crystal  space group  system  functional  remark  result  measured
TlAgZnGeS4  No. 82  -  hybrid DFT (HSE06)  -  computed band gap 2.12 eV  -
Ba23HgMo8O48  No. 2  -  r2SCANh  -  computed band gap 2.93 eV  -
CsTi3Bi5  P6/mmm  -  r2SCAN+rVV10  -  mean surface energy of the equilibrium shape 0.50 J/m²; share of the equilibrium shape on its main form of face 49 %; flatness of the equilibrium shape 2.52; elongation of the equilibrium shape 1; sphericity of the equilibrium shape 0.81; formation energy of a 5 nm particle -0.252 eV per atom  -
Na2GaAlO4  No. 10  -  G0W0@r2SCAN (with r2SCAN's spin-orbit coupling added)  -  computed least direct gap by G0W0 with spin-orbit coupling 7.18 eV; computed excess of the least direct gap over the band gap by G0W0 with spin-orbit coupling 0.27 eV  -
RbPb26Se26F  I4mm  (001) surface  DFT (r2SCAN)  -  surface energy 0.22 J/m²  -
Li2PrAlO4  I-42m  -  DFT (r2SCAN)  4f moments left out  net magnetic moment 0.00 μB per atom  -
CrSn3Ge3Te7 (3-2-12)  No. 146  -  DFT (r2SCAN)  -  surface energy 0.23 J/m²  -
Mn8Ge2B3  No. 59  -  DFT (r2SCAN)  -  largest atomic moment 3.42 μB; magnetisation 0.00 T; size of the spin polarisation at Fermi level 0.00 %; lead of parallel spins over the best other order -13 meV per magnetic atom  -
RuIr2Zn9 (10-11)  No. 194  -  DFT (r2SCAN)  -  work function 4.32 eV  -
ZrTi2N3  C2/m  interstitial H  DFT (r2SCAN)  -  binding energy of one added H atom -1.88 eV; volume that one added H atom takes up 3.0 Å³; change of the cell's net moment with one H atom added 0.00 μB  -
Ag3SbO4 (110)  No. 91  -  DFT (r2SCAN)  -  surface energy 0.69 J/m²  -
Se8S  No. 5  -  r2SCAN+rVV10  -  volume 26.6 Å³ per atom  -
Y3GaC  No. 62  -  DFT (r2SCAN)  -  formation energy -0.61 eV per atom  -
ScPt5Si (112)  No. 123  -  DFT (r2SCAN)  -  work function 5.11 eV  -
Ag13Ta12N11  No. 164  -  DFT (r2SCAN)  -  net magnetic moment 0.00 μB per atom  -
Sc7Hf12TiMo4N24 (10-1)  No. 1  -  DFT (r2SCAN)  -  surface energy 2.15 J/m²  -
Lu6MgPt7  R-3  interstitial He  MS2  -  change of the cell's net moment with one He atom added 0.00 μB  -
CaWO4  I41/a  -  DFT (r2SCAN)  -  bulk modulus 85 GPa  bulk modulus = 78 GPa
CsLiO  No. 64  -  r2SCAN+rVV10  -  volume 19.3 Å³ per atom  -
YScCoRuGa2  No. 26  -  DFT (r2SCAN)  -  density 6.79 g/cm³; energy above competing phases 76 meV/atom; cohesive energy 4.66 eV/atom; states at Fermi level 0.70 per eV per atom  -
ordered Ge0.5Si0.5 (01-12)  No. 166  -  DFT (r2SCAN)  -  surface energy 1.29 J/m²  -
LaTiClF6  No. 11  -  DFT (r2SCAN)  -  shear modulus 30 GPa; Young's modulus 78 GPa  -
Cs2PbC14Bi6  No. 6  -  r2SCAN+rVV10  -  density 5.89 g/cm³; cohesive energy 5.62 eV/atom; states at Fermi level 0.125 per eV per atom  -
LiMg3AlTeSe4  No. 166  -  r2SCAN+rVV10  -  volume 22.6 Å³ per atom  -